[r2SCAN+D4] ordered W₀.₅Mo₀.₅O₃ [No. 6]: lowest optic-mode frequency ω_opt,min = 85 cm^-1, highest zone-centre vibrational frequency including the LO shift = 1071 cm^-1, total hyperbolic bandwidth = 713 cm^-1
[r2SCAN+rVV10] ScC2O3 [C2/m]: lowest optic-mode frequency ω_opt,min = 90 cm^-1, highest zone-centre vibrational frequency including the LO shift = 1860 cm^-1, total hyperbolic bandwidth = 594 cm^-1, ω_min of the polar optical modes = 105 cm^-1
[r2SCAN+rVV10] BaC₄O₄ [No. 140]: lowest optic-mode frequency ω_opt,min = 77 cm^-1, highest zone-centre vibrational frequency including the LO shift = 1823 cm^-1, total hyperbolic bandwidth = 208 cm^-1, ω_min of the polar optical modes = 118 cm^-1
[r2SCAN+rVV10] ZrBr₄ [No. 65]: lowest optic-mode frequency ω_opt,min = 4 cm^-1, highest zone-centre vibrational frequency including the LO shift = 322 cm^-1